Calculated properties

| Crystal | Symmetry | Theory | Result |
|---|---|---|---|
| Sb4O7 | P-1 | r²SCAN | nearest neighbours (Sb–O) 1.94 Å |
| monoclinic BaIn$_4$ | No. 12 | r²SCAN | nearest neighbours (In–In) 2.94 Å; nearest neighbours (Ba–In) 3.59 Å |
| tetragonal SrPdAgSn$_2$ | No. 119 | r²SCAN | nearest neighbours (Ag–Sn) 2.71 Å; nearest neighbours (Pd–Sn) 2.71 Å; nearest neighbours (Sr–Pd) 3.63 Å |
| trigonal Cm$_2$O$_2$Se | No. 164 | r²SCAN | nearest neighbours (Cm–O) 2.34 Å; nearest neighbours (Cm–Se) 3.04 Å |
| orthorhombic Ca$_2$RhPtZn | No. 44 | r²SCAN | nearest neighbours (Rh–Zn) 2.52 Å; nearest neighbours (Pt–Zn) 2.59 Å; nearest neighbours (Ca–Rh) 2.99 Å |
| orthorhombic Ca$_2$Au$_5$Ga$_3$ | No. 36 | r²SCAN | nearest neighbours (Au–Ga) 2.55 Å; nearest neighbours (Ca–Au) 2.94 Å |
| monoclinic Nb$_3$Se$_4$ | No. 12 | r²SCAN | nearest neighbours (Nb–Se) 2.57 Å |
| monoclinic AuGaSe$_2$ | No. 9 | r²SCAN+rVV10 | nearest neighbours (Ga–Se) 2.41 Å; nearest neighbours (Au–Se) 2.43 Å |